{"compound": "CsRbSrS2O8", "space_group": "R3m", "method": "DFT-HSE06", "calculated minimum direct band gap [eV]": 7.595}
{"compound": "orthorhombic HgZnS₂", "space_group": "Pna2₁", "system": "biaxially strained by +2% in the (001) plane", "method": "DFT-HSE06", "calculated electronic band gap [eV]": 1.68}
{"compound": "tetragonal IrAuSn₄", "space_group": "P4/mmm", "method": "DFT-HSE06", "lowest optical phonon frequency at Γ (imaginary shown as negative) [cm-1]": 62.93}
{"compound": "hexagonal FrScTe₂", "space_group": "P6₃/mmc", "method": "r2SCAN+D3(BJ)", "formation enthalpy [eV atom⁻¹]": -1.45}
{"compound": "rhombohedral BaPbTe₂", "space_group": "R3m", "method": "B3LYP", "calculated minimum direct band gap [eV]": 2.402}
{"compound": "cubic KBaAs", "space_group": "F-43m", "system": "lattice fixed to that of KBaP", "method": "DFT-HSE06", "calculated minimum direct band gap [eV]": 1.949}
{"compound": "monoclinic FeNi₂Te₄", "space_group": "C2/m", "method": "r2SCAN+rVV10+SOC", "calculated electronic band gap [eV]": 0.00}
{"compound": "trigonal GaAl₂N₃", "space_group": "P-3m1", "method": "DFT-PBEsol", "remark": "without LO-TO splitting", "highest phonon wavenumber at q = 0 (without LO–TO splitting) [cm-1]": 762}
{"compound": "NaAsS2", "space_group": "R-3m", "method": "mBEEF", "formation enthalpy [eV atom⁻¹]": -0.59}
{"compound": "rhombohedral BaSr₂Tl₄O₉", "space_group": "R32", "method": "DFT (LDA)", "remark": "doubtful: it includes the strain energy of another functional's geometry", "formation enthalpy [eV atom⁻¹]": -1.72}
{"compound": "Rh2PtCu3", "space_group": "Pm", "method": "DFT-HSE06", "calculated electronic band gap [eV]": 0.00}
{"compound": "orthorhombic IF₃", "space_group": "Cmc2₁", "method": "PBEsol+D3", "remark": "doubtful", "atomic volume [Å^3/atom]": 16.2}
{"compound": "monoclinic Cs₄Au₂HCl", "space_group": "P2/m", "method": "DFT-PBEsol", "remark": "doubtful", "harmonic mean of the directional hole effective masses [m_e]": 0.734}
{"compound": "TaAlSeCl4", "space_group": "C2", "method": "DFT-r2SCAN", "harmonic mean of the directional hole effective masses [m_e]": 0.489}
{"compound": "tetragonal LaSeF", "method": "DFT-PBEsol", "elastic Debye temperature θD [K]": 311.5}
{"compound": "trigonal Rb₂TeO₃", "space_group": "P321", "method": "HSE06+BSE", "lowest direct exciton binding energy [eV]": 1.818, "spectral position of the lowest-energy bright exciton [eV]": 3.416, "BSE refractive index at 589 nm": 1.825}
{"compound": "monoclinic Ba₂SiF₈", "space_group": "C2/m", "method": "DFT-HSE06", "remark": "doubtful: it includes the strain energy of another functional's geometry", "formation enthalpy [eV atom⁻¹]": -3.76}
{"compound": "monoclinic SO₃", "space_group": "P2₁/c", "method": "HSE06+D3(BJ)", "lowest optical phonon frequency at Γ (imaginary shown as negative) [cm-1]": 41.50}
{"compound": "YSc2GaN4", "space_group": "Pmmm", "method": "AM05", "calculated electronic band gap [eV]": 0.48}
{"compound": "cubic CuAl", "space_group": "Pm-3m", "system": "biaxially strained by +2.4% in the (001) plane", "experiment": "unstrained CuAl (body-centered orthorhombic): band gap = 0 eV (metallic, no gap)", "method": "DFT-HSE06", "calculated electronic band gap [eV]": 0.00}
{"compound": "tetragonal BaMgAl", "space_group": "I4/mmm", "system": "uniaxial strain ε = -1% along [110]", "method": "r2SCAN+SOC", "atomic volume [Å^3/atom]": 31.9}
{"compound": "tetragonal CoAl₃", "space_group": "P4/mmm", "system": "lattice fixed to that of TiAl₃", "method": "BEEF-vdW", "calculated electronic band gap [eV]": 0.00}
{"compound": "LiTiZnGa", "space_group": "Pmmm", "system": "on the lattice of MgTiZnGa", "method": "r2SCAN+D3(BJ)-ATM", "density of electronic states g(E) within roughly 0.2 eV on either side of the Fermi level [states/eV per atom]": 0.543, "average Fermi velocity [10⁵ m/s]": 4.007}
{"compound": "monoclinic Ba₂Sr₂CaO₅", "space_group": "Cm", "method": "DFT-r2SCAN", "remark": "doubtful", "harmonic mean of the directional hole effective masses [m_e]": 1.010}
{"compound": "orthorhombic LaCuIn₂Si", "space_group": "Imm2", "method": "WC", "density of electronic states g(E) within roughly 0.2 eV on either side of the Fermi level [states/eV per atom]": 0.495}
{"compound": "cubic W₃Mo", "space_group": "Pm-3n", "method": "OFR2", "atomic volume [Å^3/atom]": 15.9}
{"compound": "LuCoSi", "space_group": "P4/nmm", "method": "rMS-RPBEl", "density of electronic states g(E) within roughly 0.4 eV on either side of the Fermi level [states/eV per atom]": 0.606}
{"compound": "cubic NaCdP", "space_group": "F-43m", "method": "DFT (LDA)", "formation enthalpy [eV atom⁻¹]": -0.31}
{"compound": "tetragonal Pb₅SSe₂Te₂", "space_group": "I4mm", "method": "HSE12", "calculated minimum direct band gap [eV]": 1.015}
{"compound": "orthorhombic MnCoB", "space_group": "Ima2", "method": "PBEsol+DMFT", "largest paramagnetic-state d-shell local moment at long times [μB]": 2.013, "instantaneous d-shell moment (maximum over sites) [μB]": 2.682}
{"compound": "rhombohedral Au₂Ag₂SnSb", "space_group": "R3m", "method": "DFT-PBEsol", "ab-plane ρ × λ [10⁻¹⁶ Ω m²]": 13.80, "ρλ figure of merit for c-axis transport [10⁻¹⁶ Ω m²]": 14.36, "Voigt-Reuss-Hill Poisson ratio ν_VRH": 0.456, "aggregate compressional wave velocity VP [km/s]": 3.034, "S-wave velocity of the polycrystalline material [km/s]": 0.866, "elastic Debye temperature θD [K]": 104.8}
{"compound": "rhombohedral Cd₂HgO₃", "space_group": "R-3m", "method": "r2SCAN+D3(BJ)-ATM", "atomic volume [Å^3/atom]": 15.0}